{"compound": "m-hafnium oxide", "system": "silicon-hydrogen pair (Si_Hf–H_i)", "method": "PBE0", "binding energy (positive if they attract) (Si_Hf(0) + H_i(+1) → Si_Hf–H_i(+1)) [eV]": 0.69, "binding energy (positive if they attract) (Si_Hf(0) + H_i(-1) → Si_Hf–H_i(-1)) [eV]": 1.87}